- TaSi15B8P8 (space group C2, no. 5): r2SCAN meta-GGA mean atomic volume 15 Å³/atom
- Cs12Pb11GaBr24Cl12 (space group P1, no. 1): r2SCAN meta-GGA (remark: the magnetic order is undecided) net magnetic moment μ 0.0 μB per atom
- Lu2Ag2Sn (space group P4/mbm, no. 127), (0 0 1) slab: r2SCAN meta-GGA γ_surf 1.2 J/m^2
- Bi4SnTe7 (space group P-3m1, no. 164): HSE06+D3 mean atomic volume 32 Å³/atom
- Ba3Sc2O7 (space group I4/mmm, no. 139): r2SCAN meta-GGA ΔHf -3.0 eV/atom
- Sn2OI2 (space group C2/m): HSE06 hybrid DFT net magnetic moment μ 0.0 μB per atom
- Co3Al2B2 (space group Cmmm, no. 65): r2SCAN meta-GGA maximum local magnetic moment 0.84 Bohr magnetons, magnetic polarization J 0.39 T, abs((N_↑ − N_↓)/(N_↑ + N_↓)) at EF 6 %, energy advantage of parallel spin alignment over the best alternative arrangement 21 meV per magnetic atom
- MgCdSn2P4 (space group I-4, no. 82): DD-RSH-CAM with spin-orbit coupling computed electronic band gap 1.7 eV